Simulation summary

compound; space group; method; lowest optical phonon frequency ω_opt(Γ) [1/cm]; top of the phonon spectrum at Γ with the LO–TO correction applied [1/cm]
Br1 Ca2 Sb1; R3̄m; r2SCAN+rVV10; 56; 231